DFT-r2SCAN predicts that dimolybdenum carbide [Pbcn] (isotypic with ζ-Fe₂N, a < c < b, shear on (100) toward [001], fully relaxed except for the applied shear) has a smallest molybdenum–carbon separation at maximum stress between atoms that were neighbours at zero strain of 2.03 Å and a length of the longest original Mo–C bond at the stress maximum of 2.20 Å.